Calculated properties

When an M-phase (P21/c) HfO₂ (001) film with 6 layers of metal ions and vacuum on both sides (1 Ti_Hf in a bare 2×1 cell of 53 Å², dopants in the first cation layer) is calculated with r2SCAN on r2SCAN+rVV10 geometries (remark: not checked against measurements; includes a lasting rearrangement of the host), the energy of solution of rutile TiO₂ with formation of monoclinic HfO₂ is -0.590 eV per Ti and the E_vac offset change vs. undoped film (dopant-side face − far face) is 0.37 eV.
We ran r2SCAN+rVV10//rev-vdW-DF2 on the elementary step SiH₃Cl(ads) → SiH₃(ads) + Cl(ads) on PF₃-precovered (2.9 nm⁻²) δ-Ni₂Si(100) with Ni termination, indexed in the b < a < c setting (simulation cell of 1.05 nm² in the surface plane) (remark: the same calculation in rev-vdW-DF2 missed its lab check on clean surfaces' barriers; the layer rearranges into a higher form than its reference, and a lower one may exist; the barrier may be too high, as the path starts above the reactants' lowest state) and found that its reverse activation barrier from the separately adsorbed products is 1.20 eV.